First-principles data

DFT-PBEsol gives the (11-20) surface of RuTlTeO6 (space group P312) (5.3 Å film) a density of states within about 0.2 eV of the Fermi level of 0.344 states/eV per atom and a largest spin moment on one atom of 0.000 μB.
DFT-HSE06 gives a magnesium dopant on a calcium site (Mg_Ca) (site 1 of 2) in NaCa2AgBr6 (space group R3) (site fraction 1/6) (remark: doubtful: it includes the strain energy of another functional's geometry) a substitution energy of 1.95 eV.
r2SCAN+SOC predicts that TiNb2Ru3 (space group P-3m1) (remark: doubtful: it includes the strain energy of another functional's geometry) has a formation energy of -0.42 eV per atom.
r2SCAN+rVV10 gives a neutral B vacancy in BaPd4B (space group Pnma) (24-atom cell) a density of states within about 0.4 eV of the Fermi level of 0.311 states/eV per atom.
B3LYP gives Ca4Sn3GeN8 (space group R-3m) a calculated widest gap near the Fermi level of 2.918 eV and a calculated gap between filled and empty levels of 2.918 eV.
DFT (LDA) gives a (1 1 0)-oriented Ag2GeS2Se surface (space group Cmc2_1) (6.0 Å thick) an electron affinity of 4.20 eV.
PET-OMat-S (machine-learned potential) gives V8Mo3WNi4 (space group I4/mmm) a volume of 13.4 Å³ per atom.
DFT-r2SCAN predicts that HfFePtAl (space group F-43m) has a lattice constant a of 6.238 Å, a density of 12.49 g/cm³, a mean distance to the nearest neighbour of 2.701 Å and a shortest distance between two atoms of 2.701 Å.
DFT-HSE06 gives a (0 0 1)-oriented Nb2Pt3 surface (space group Immm) (21.2 Å thick) (remark: doubtful: it includes the strain energy of another functional's geometry) a surface energy of 2.77 J/m².
BLYP gives Au2AgSn (space group P4/mmm) a density of states within about 0.4 eV of the Fermi level of 0.301 states/eV per atom.
DFT-r2SCAN predicts that a (1 1 0)-oriented Ir2PtNiAl4 surface (space group P4mm) (4.2 Å thick) has a density of states within about 0.2 eV of the Fermi level of 0.523 states/eV per atom.
MGGAC predicts that B3AlNAs2P (space group Amm2) has a mean electron effective mass of 0.33 electron masses.
DFT (LDA) predicts that a (0 0 1)-oriented RuAsTe surface (space group P2_1/c) (11.7 Å thick) has a calculated band gap of 0.00 eV.
DFT-HSE06 predicts that CuAuAg7 (space group P312) has a density of states within about 0.4 eV of the Fermi level of 0.216 states/eV per atom, a highest zone-centre vibration of the computed cell of 150.5 cm⁻¹ and an energy of mixing from Au2Ag7 and Cu2Ag7 in the P-31m structure of -8.246 meV/atom.
r2SCAN+rVV10 gives an antimony dopant on a sulfur site (Sb_S) (site 2 of 3) in BeY3CrS7 (space group P6_3) (site fraction 1/14) (remark: not the ground state) a net spin moment of the cell of 5 μB and a largest spin moment on one atom of 2.916 μB.
DFT-PBEsol gives a (110) film of TiNbO4 (about 7 Å thick ({100} on the underlying tetragonal axes)) a lattice constant a of 5.956 Å, a lattice constant b of 9.435 Å, a mean distance to the nearest neighbour of 1.894 Å and a height between the outermost atoms of 6.677 Å.